DFT results

formula	symmetry	case	theory	result
GeBi2SeTe3	R3m	-	rVV10	lowest Γ-point phonon frequency excluding acoustic modes (imaginary reported as negative) 32.38 cm-1
Ga2Al3N3P2	R3m	at 5 GPa	r2SCAN	lowest Γ-point phonon frequency excluding acoustic modes (imaginary reported as negative) 68.10 cm-1
NaGaS2	I-42d	on the lattice of AgGaS2	r2SCAN	calculated band gap 3.72 eV
C2 Ga1 Ge1 Hf4	P-6m2, #187	-	r2SCAN	density of electronic states g(E) within roughly 0.2 eV on either side of the Fermi level 0.321 states/eV per atom
Mg3 Se2 Te1	Imm2, #44	-	HSE06	calculated band gap 2.92 eV
Ru1 Ta4 Ti1 W4	P-1, #2	-	r2SCAN	density of electronic states g(E) within roughly 0.4 eV on either side of the Fermi level 0.641 states/eV per atom; G_VRH 92.26 GPa; isotropic Young's modulus in the Voigt–Reuss–Hill (VRH) scheme 246.1 GPa; highest zone-center phonon frequency of the computed cell 277.4 cm-1; alloy formation enthalpy from the C2/m parent compounds Ta2W2Ru and Ta2W2Ti -84.33 meV/atom; ν_VRH 0.334
GeSi3	P3m1	-2.4% biaxial strain in the (0001) plane	GFN1-xTB (tight binding)	calculated minimum vertical band gap 0.664 eV
Ag1 Cs1 F2	R-3m, #166	in the RbAgF2 lattice	mTASK	calculated band gap 4.80 eV